Computed values

Within r2SCAN+rVV10, the ligand transfer F* + PCl3 → Cl* + PFCl2, which hands Cl to a top Zn atom (originally bonded to 4 F and 1 O) on fluorinated (10-10)-oriented wurtzite ZnO, fluorine areal density 11.9×10¹⁴ cm⁻² (lateral cell area of 1.34 nm²) (remark: the surface is metastable, as it has a lower form) is found to have a Cl-Zn distance at the transition state (a bond that the reaction forms) of 2.48 Å, a P-F distance at the transition state (a bond that the reaction forms) of 1.99 Å, a P-Cl distance at the transition state (a bond that the reaction breaks) of 2.28 Å, a F-Zn distance at the transition state (a bond that the reaction breaks, shorter of two) of 1.99 Å, a F-Zn distance at the transition state (a bond that the reaction breaks, longer of two) of 2.73 Å and a lower bound on the transition state's imaginary frequency of 100 cm-1.